Computed values

r2SCAN+U predicts that Ta2VO6 in Pbcn has a computed minimum vertical gap between the valence and conduction bands of 1.46 eV.
r2SCAN+U predicts that V2WO6 in P42/mnm has a mass density of 6.61 g/cm3 and an energy above the lowest-energy combination of other phases of -35 meV/atom. Measurements on V2WO6 (P42/mnm) find a density of 6560 kg/m³.
HSE06 gives rhombohedral LiGa$_2$SnSb in R3m, rhombohedral a computed electronic band gap of 0.00 eV.
r²SCAN predicts that the (221) facet of tetragonal LiInPb$_2$ in P4/mmm, tetragonal has an electron work function of 3.80 eV.
r²SCAN predicts that orthorhombic TaCu$_3$Po$_4$ in Fmm2, orthorhombic has a shear modulus G of 19 GPa and a Young's modulus of elasticity of 47 GPa.
r²SCAN predicts that rhombohedral V$_3$ON in R-3, rhombohedral has a largest local moment of 0.89 μB, a magnetization of 0.02 T, a magnitude of the spin polarization at the Fermi level of 11 % and an energetic preference for ferromagnetism over the lowest-lying alternative ordering of -18 meV per magnetic atom.
r2SCAN+rVV10, for the best-conducting or the mean polarisation gives rhombohedral TaSbN$_2$ in R-3m, rhombohedral (remark: above a zero of ε1 at 2.43 eV that is too damped to count) a lowest plasmon energy (best-conducting or mean polarization) of 14.02 eV.
vdW-DF-cx predicts that 1T-niobium disulphide has an atomic volume of 18.6 Å^3/atom.
HSE06 gives orthorhombic Sr$_3$InAs$_3$ in Pnma, orthorhombic a computed minimum vertical gap between the valence and conduction bands of 1.15 eV.
r²SCAN gives the (103) facet of alpha-moly disilicide an electron work function of 4.59 eV. Experiment gives MoSi2 (I4/mmm) a work function of 4.73 eV.
r2SCAN+rVV10 predicts that trigonal Pb$_3$Te$_2$Se in P-3m1, trigonal (temperature: 300) has a κ$_L$ along c at 300 K (r2SCAN-BTE) of 1.27 W/mK.
AMSET (r2SCAN's bands fitted to HSE06's, with spin-orbit coupling) gives monoclinic GaSiO$_2$N in C2/m, monoclinic (temperature: 300, bands: hse06, carriers: electrons, doping: 19) an AMSET thermopower at n = 10¹⁹ cm⁻³ and T = 300 K of -156 μV/K, an AMSET-calculated best-axis power factor (PF) at 300 K, maximized over electron concentration of 5.9 μW/(cm K²) and a thermoelectric power factor (PF) anisotropy ratio, best/worst axis, with electron doping optimised for the best axis (AMSET, T = 300 K) of 1.5.